First-principles data

W(110) (clean surface), reaction Hf(NMe2)4 → C8H23HfN4* + H* (by C-H scission; Hf(NMe2)4 = tetrakis(dimethylamido)hafnium) at a full inhibitor layer of pentanenitrile (bound by BuCN → C5H8N* + ½ H2; 2.7 per nm²), less one molecule per cell,, supercell area 1.48 nm², p$_{gas}$ = 10 Pa by transition-state theory on rev-vdW-DF2//r2SCAN+rVV10 (remark: not checked against measurements; an unconfirmed saddle; assumes that the H is carried off; its electronic state is in doubt; other bonds change too; with estimated vibrations) → log10 of the site-normalised net rate (s⁻¹) at 150 °C, parallel reactions not considered -1.3, log10 of the site-normalised net rate (s⁻¹) at 250 °C, parallel reactions not considered -2.4, log10 of the site-normalised net rate (s⁻¹) at 350 °C, parallel reactions not considered -3.0
hydroxylated monoclinic HfO2(-111), with 2.3 terminal OH and 2.3 bridging OH per nm², reaction Ru(tmm)(CO)3 → RuC7H6O3* (in which the surface's O-H bond parts; Ru(tmm)(CO)3 = tricarbonyl(trimethylenemethane)ruthenium) at a full inhibitor layer of (dimethylamino)trimethylsilane (bound by SiMe3(NMe2) + H* → SiC3H9* + C2H7N; 3.1 per nm²), 1.31 nm² cell by r2SCAN+rVV10 → reacting C-O distance at the transition state 1.43 Å, reacting O-H distance at the transition state 1.21 Å
OH-terminated amorphous SiO$_{2}$ (4.1 OH nm⁻²), reaction O-H* + TiBr4 → O-TiBr3* + HBr at a full inhibitor layer of (dimethylamino)trimethylsilane (bound by SiMe3(NMe2) + H* → SiC3H9* + C2H7N; 2.8 per nm²), less one molecule per cell,, supercell area 1.45 nm², p$_{gas}$ = 10 Pa by transition-state theory on optB88-vdW//r2SCAN+rVV10 (remark: not checked against measurements; one patch of a glass that a learned potential made; the slab has a lower form; with estimated vibrations) → k$_{B}$ T² d ln k/dT for the reaction from the adsorbed state at 400 °C 0.68 eV, log10(k/s⁻¹) from the adsorbed state at 400 °C 7.7, log10 k$_{r}$ (reverse reaction, k$_{r}$ in s⁻¹) at 400 °C 9.2, Arrhenius activation energy for product desorption into the gas phase at 400 °C 0.28 eV, log10(k$_{des}$/s⁻¹) of the gaseous product at 400 °C 12.9, log10 γ (γ = reaction probability per collision) at 400 °C -5.0
NH-terminated TiN(111) (a full NH monolayer on the sites of the next N layer), reaction N-H* + HfCp(NMe2)3 → N-Hf(C5H5)(NMe2)2* + HNMe2 (HfCp(NMe2)3 = (cyclopentadienyl)tris(dimethylamido)hafnium), 0.93 nm² supercell by RPBE//r2SCAN+rVV10 (remark: not checked against measurements; the gaseous product is hardly bound there) → reaction energy from the separated reactants to the adsorbed products 3.22 eV
Cu(111) (clean surface), reaction HfCp(NMe2)3 → Hf(C5H5)(NMe2)2* + NMe2* (HfCp(NMe2)3 = (cyclopentadienyl)tris(dimethylamido)hafnium) at a full inhibitor layer of isopropanol (bound by iPrOH → C3H7O* + ½ H2; 3.4 per nm²), 1.48 nm² supercell by rev-vdW-DF2//r2SCAN+rVV10 (remark: not checked against measurements; the inhibitors move aside, over an unknown barrier) → transition-state energy relative to the separated reactants 1.89 eV, activation barrier from the adsorbed state 2.47 eV, ΔE$_{TS}$, inhibited minus uninhibited surface, each at its best site 2.09 eV, reaction energy from the separated reactants to the adsorbed products 1.60 eV
bare Ru(10-10), bis(ethylcyclopentadienyl)ruthenium adsorbed, 0.92 nm² cell by r2SCAN+rVV10 (remark: crowded by its periodic images; its electronic state is in doubt; r2SCAN+rVV10's magnetism here may be an artefact; the adsorbed molecule has a nearly broken bond) → shift in the slab cell's dipole moment caused by adsorption (positive end towards vacuum counted as positive) 0.69 e Å, adsorbate-induced work function shift -1.35 eV, zero-point energy (ZPE) contribution to the adsorption energy -0.28 eV, adsorption entropy ΔS$_{ads}$ at 250 °C and 1 bar, harmonic approximation -189 J/(mol K)